Computed values

We ran r2SCAN+rVV10 on a surface Cu atom (bonded to 8 Cu, and to 2 C of the adsorbate; 0.2 Å above the adsorbate-free surface's top heavy atom) beside intact adsorbed hexafluoroacetylacetone (enol) on pristine Cu(100) (0.99 nm⁻² coverage) and found that its smallest bond length d(Cu–Cu) is 2.48 Å, its longest Cu–Cu bond length is 2.69 Å, its smallest r(Cu–C) to the adsorbed species is 2.24 Å and its Cu-C bond length to adsorbate (max) is 2.28 Å.